Computed values

[PET-OMAD-S (machine-learned potential)] AuPd4In intermetallic (space group P3m1): energy of formation = -0.1 eV per atom
[WC] La6AsPSe4 (space group C2/m) (remark: doubtful: it includes the strain energy of another functional's geometry): energy of formation = -1.9 eV per atom
[RPA@r2SCAN] InBaGeH (space group P3m1): energy of formation = -0.5 eV per atom
[MS2] spinel PbFe2O4 (remark: not the ground state; doubtful: it includes the strain energy of another functional's geometry): energy of formation = -1.2 eV per atom
[SevenNet-0 (machine-learned potential)] Ba4SiGeO8 (space group Pmn21): energy of formation = -2.8 eV per atom
[MACE-MPA-0 (machine-learned potential)] CuRh2Pt intermetallic (space group I4/mmm): energy of formation = 0.0 eV per atom
[vdW-DF2] calcium tin sulfide CaSnS3 (space group Pnma): energy of formation = -1.2 eV per atom
[r2SCAN+SOC] ZrNbW2N2 (space group Amm2): energy of formation = -0.6 eV per atom
[r²SCAN] lanthanum ruthenium gallium boride LaRu2Ga2B (space group P4/mmm): energy of formation = -0.7 eV per atom
[MS-PBEl] FePbF6 (space group Fm-3m) (remark: doubtful: it includes the strain energy of another functional's geometry): energy of formation = -2.0 eV per atom
[PET-MAD-S 1.6 (machine-learned potential)] Y2ZnIn intermetallic (space group Amm2): energy of formation = -0.5 eV per atom
[DFT-LDA] InGeS3 (space group P-31m) (remark: doubtful: it includes the strain energy of another functional's geometry): energy of formation = -0.5 eV per atom
[DFT-LDA] Hf2CSn (space group R3m): energy of formation = -0.9 eV per atom
[RPA@r2SCAN] VNi2Zn intermetallic (space group P4/mmm): energy of formation = -0.2 eV per atom
[SCAN+rVV10] MgAgZn (space group I4mm): energy of formation = -0.2 eV per atom
[HSE] indium gallium aluminum antimonide InGaAl2Sb4 (space group C2/m): energy of formation = 0.0 eV per atom